DFT results

With r2SCAN, we obtain for CoTmSi2 (space group Cmcm, orthorhombic) a ρ (I ∥ a) at 300 K of 18 μΩ cm, a resistivity ρb at T = 300 K of 67 μΩ cm and a resistivity parallel to c at 300 K of 14 μΩ cm.
With r2SCAN, we obtain for AgCu7 (space group P4/mmm, tetragonal) a ρ (I ∥ a) at 300 K of 2.1 μΩ cm and a resistivity parallel to c at 300 K of 2.3 μΩ cm.
With PBEsol+SOC, we obtain for AlHf4C2S (space group P-6m2, hexagonal) a ρ (I ∥ a) at 300 K of 18 μΩ cm and a resistivity parallel to c at 300 K of 35 μΩ cm.
Calculations on Co2HfSi2 (space group I4/mmm, tetragonal) with r2SCAN yield a ρ (I ∥ a) at 300 K of 18 μΩ cm and a resistivity parallel to c at 300 K of 7.5 μΩ cm.
With r2SCAN, we obtain for Nb3Te4 (space group P6_3/m, hexagonal) a ρ (I ∥ a) at 300 K of 3300 μΩ cm and a resistivity parallel to c at 300 K of 170 μΩ cm.
With PBEsol, we obtain for MnCo2Al3 (space group P4/mmm) a ρ (I ∥ a) at 300 K of 14 μΩ cm and a resistivity parallel to c at 300 K of 18 μΩ cm.
Calculations on Ir2Ta5Ti (space group P-4m2, tetragonal) with r2SCAN yield a ρ (I ∥ a) at 300 K of 25 μΩ cm and a resistivity parallel to c at 300 K of 22 μΩ cm.
With PBEsol, we obtain for Pt8Co (space group I4/mmm, tetragonal) a ρ (I ∥ a) at 300 K of 10 μΩ cm and a resistivity parallel to c at 300 K of 9.4 μΩ cm.
Calculations on CoCaSi (space group P4/nmm, tetragonal) with r2SCAN yield a ρ (I ∥ a) at 300 K of 22 μΩ cm and a resistivity parallel to c at 300 K of 18 μΩ cm.
With r2SCAN, we obtain for Ni4LaSi (space group Cmmm, orthorhombic) a ρ (I ∥ a) at 300 K of 36 μΩ cm, a resistivity ρb at T = 300 K of 21 μΩ cm and a resistivity parallel to c at 300 K of 27 μΩ cm.